PBEsol on HSE06 geometries gives an Y_Ge center in alpha-quartz germanium dioxide (charge +1, spin 1, about C1 symmetry, nucleus: Y with 7 O at 2.01 to 2.87 Å, part of the defect, 3.27 Å from the atom with the most spin) (remark: a lower, rearranged state exists; the ground state is unsure) a Voronoi spin population of the atom of -0.010 electrons.
rev-vdW-DF2 predicts that Rh(C2H4)2(acetylacetonate) adsorbed on the Rh(211) surface pre-covered by 5.6 Al atoms per nm² (1.78 nm² cell, acac: acetylacetonate) (remark: this method missed its lab check on clean surfaces; it may split as it lands) has a surface binding energy of the adsorbate, Eb (negative if bound) of -2.71 eV.
HSE06-D3(BJ)//r2SCAN+rVV10 with a CCSD(T) cluster correction gives the etch step (*Ge)2(*GeF)GeF + H2O(g) + H2O(g) → (*Ge)2(*GeF)Ge(OH) + HF(g) + H2O(g) (H2O replacing F, with a second H2O as the proton's relay) on Ge(100)-2×1 with the dangling bond of every dimer atom saturated by one F (1.28 nm² supercell) (remark: not checked against measurements) an E_coads (both molecules before reaction, negative when bound) of -1.29 eV, an E(separated products) − E(separated reactants) of 0.11 eV, a ΔE_rxn from isolated reactants to adsorbed products (before desorption) of -1.07 eV and an energy to remove the two co-adsorbed product molecules to the gas phase of 1.17 eV.
ωB97M-V//r2SCAN+rVV10 predicts that the reaction NH3(g) → NH2* + H* (dissociative adsorption) at two top atoms that face each other across a trough (bare Si and bare Si) on H/Si(110) surface, H-covered everywhere but the reaction site (surface cell area 1.25 nm²) (remark: r2SCAN+rVV10 missed its lab check on barriers) has a forward reaction barrier from the adsorbed state of 0.35 eV, a TS energy vs. separated reactants of -1.52 eV and a reverse reaction barrier of 1.35 eV.
HSE06 on r2SCAN geometries gives an O atom (bonded to 1 In, 1 Ga and 1 Zn; 3.76 Å from the defect) at interstitial H (charge +1; as a hydroxyl; nearest metals Zn at 2.4 Å, In at 2.7 Å, In at 2.7 Å, Zn at 2.9 Å and Zn at 3.0 Å) in non-crystalline In–Ga–Zn oxide with [In]:[Ga]:[Zn] = 2:1:3 (remark: such values missed their lab check; a learned potential made the glass) a ¹⁷O C_Q of 5.35 MHz.
HSE06 on r2SCAN geometries predicts that an In atom (bonded to 5 O; 3.51 Å from the defect) at interstitial H (charge -1; as H on metal; nearest metals In at 1.9 Å, In at 2.0 Å, Zn at 2.7 Å, In at 2.9 Å and In at 3.5 Å) in amorphous In-Zn oxide (In:Zn = 5:1) (remark: such values missed their lab check, which had only other elements; a learned potential made the glass; usually not the lowest form at this charge; includes a lasting rearrangement of the glass; the sign means little, as η is near 1) has a QCC C_Q for In-115 of -102 MHz.
HSE06 predicts that an In_Hf center in HfO2 (hafnium oxide) (No. 29) (charge +1, spin 1, about C1 symmetry, nucleus: O with 3 Hf at 2.06 to 2.15 Å, 2.73 Å from the atom with the most spin) (remark: a lower, rearranged state exists; the electron may be partly the host's own) has a ¹⁷O principal hyperfine coupling constant (smallest in magnitude) of 0.73 MHz, a ¹⁷O A-tensor eigenvalue of intermediate magnitude of 0.82 MHz, a ¹⁷O A-tensor eigenvalue of largest magnitude of -10.9 MHz and a core-polarization contribution to the ¹⁷O isotropic hyperfine coupling constant of 3.21 MHz.
HSE06 on r2SCAN geometries predicts that an In atom (bonded to 6 O at 2.13 to 2.34 Å) in amorphous In-Ga-Zn oxide (In:Ga:Zn = 1:1:4) (defect-free, quenched sample 5) (remark: such values missed their lab check, which had only other elements; a learned potential made the glass) has a QCC C_Q for In-115 of -112 MHz.
PBEsol on r2SCAN geometries gives Ir interstitial in a-SnO2 (q = -1, midgap Fermi level, mean over the most stable site in each supercell) (remark: not checked against measurements; a learned potential made the glass; charge or spin leaves the guest in some cells) a solution energy with bulk iridium as the reference state of 1.42 eV and a solution energy relative to a free Ir atom of -6.96 eV.
RPBE on rescaled rev-vdW-DF2 geometries gives outward migration of F at the Si-terminated (111) face of C54-phase TiSi2 (axes a < b < c, the most weakly bound atom of an adsorbed layer of 4.4 F atoms/nm² (3 per cell), with the others left on the surface, from its most stable site up to 2.15 Å deep to that on the surface) (remark: not checked against measurements; the clean surface is partly reconstructed; a lower route may have been missed; the saddle leads to a state with another adatom moved; not the effective barrier, as the route passes a lower minimum that would trap the atom) an ETS − EIS without zero-point energy of 0.01 eV.
r2SCAN predicts that an In atom (bonded to 6 O; 3.90 Å from the defect) at an O vacancy (charge +2; the missing O was bonded to 2 In and 1 Zn; nearest metals Zn at 2.2 Å, In at 2.3 Å, In at 2.4 Å, Zn at 2.7 Å and In at 3.0 Å) in amorphous In-Ga-Zn oxide (In:Ga:Zn = 3:1:2) (remark: such values missed their lab check, which had only other elements; a learned potential made the glass; includes a lasting rearrangement of the glass) has a QCC C_Q for In-115 of -112 MHz and an asymmetry parameter η of the electric field gradient tensor of 0.26.
r2SCAN gives diffusion of the interstitial N along the coincidence interface of RuAl(110) with Ta-terminated WC-type TaN(0001) (6:10 coincidence cell, rotation angle 24.7°, TaN strained by 1.6% and -0.5%) (remark: this method missed its lab check; an idealized interface) a segregation energy referenced to the identical defect in bulk RuAl (negative values favor segregation) of -1.54 eV.
BEEF-vdW on rev-vdW-DF2 geometries predicts that an ordered monolayer of the carboxylic acid C12H22O2 (R-COOH → RCOO* + ½ H2, R = undec-10-enyl) on (111) face of bare gold (molecular coverage 4.58 nm⁻², 1 per periodic cell) (remark: this kind of calculation missed its lab check; such changes were mostly too negative; without the herringbone reconstruction) has a work-function modification Δϕ due to the coating of -0.34 eV.
PBEsol + non-self-consistent spin-orbit coupling on rescaled r2SCAN geometries predicts that a suspended (0001)-oriented film, 1.28 nm in thickness, of WC (tungsten carbide) (No. 187) (9 atomic layers, W-terminated on both sides, ordered N adlayer of 6.8 atoms/nm² on the top surface) has a N(EF) per atom of the conductor of 0.297 states/(eV atom).
r2SCAN+rVV10 gives the band of the O-H stretch of hydrogen-bonded OH bonded to Si (the 2nd highest in wavenumber of 3 such; one mode per cell) at the reacting site after the step O-SiMe3* + Sn(NMe2)4 → O-Sn(NMe2)3* + SiMe3(NMe2) (earlier: SiMe3(NMe2) binds at O-H and loses NMe2 as HNMe2) on low-cristobalite SiO2(101) (single-silanol coverage: 4.9 nm⁻²) (1.6 nm² supercell) (remark: not checked against measurements; the product may have lower forms) an IR intensity per cell from the dynamic dipole normal to the surface of 280 km/mol.
r2SCAN on HSE06 geometries gives F on O's site next to N on O's site in θ-Al2O3 (C2/m) (charge -1, spin 1/2, on the O site with 3 Al at a mean 1.83 Å and the O site with 4 Al at a mean 1.93 Å, about C1 symmetry, nucleus: F with 2 Al at 1.82 to 1.89 Å, part of the defect, 1.82 Å from the atom with the most spin) (remark: this charge is never the stable one; in a test radical the isotropic part was over 25% off the all-electron value) an a_iso(¹⁹F) of 962 MHz and an anisotropic hf coupling A_aniso of ¹⁹F (A∥ = A_iso + 2A_aniso) of 51.8 MHz.